Computed values

Q: What does LAK on r2SCAN geometries give for an O atom (neighbours Zn at 1.93 Å (which has 4 O), Ga at 1.95 Å (4 O), Zn at 2.11 Å (5 O), In at 2.22 Å (6 O); 3.79 Å from the defect) at interstitial H (charge -1; as H on metal; nearest metals Ga at 1.9 Å, In at 1.9 Å, Ga at 3.2 Å, Ga at 3.2 Å and Ga at 3.4 Å) in amorphous InGaZnO4 (remark: such values missed their lab check; a learned potential made the glass; usually not the lowest form at this charge; includes a lasting rearrangement of the glass)?
A: The ¹⁷O NMR quadrupolar coupling parameter C_Q is 1.63 MHz and the quadrupole asymmetry parameter η is 0.79.